| Compound | Symmetry | Case | Theory | Remark | Result |
|---|---|---|---|---|---|
| Rb₄TeSSe₄ | Cm, monoclinic | - | DFT-PBEsol | - | formation energy -0.80 eV/atom |
| Mg₂CdZnS₄ | I-42m, tetragonal | bismuth on the cadmium site, on 1 of 4 sublattice sites | r2SCAN+D3(BJ)-ATM | doubtful: the moment doesn't fit the electron count, so bands are partly filled on this k-mesh | net spin moment of the cell 0.704 μB; largest spin moment on one atom 0.218 μB |